LiCoF₄ (space group P2₁/c, No. 14), (010) slab, 7.2 Å thick film by HSE06 hybrid DFT (remark: not the ground state) -> calculated band gap 3.70 eV
In₃Ga₂P₂As₃ (space group R3m, No. 160), (112̄0) slab, 4.1 Å thick film by HSE06 hybrid DFT -> calculated band gap 2.34 eV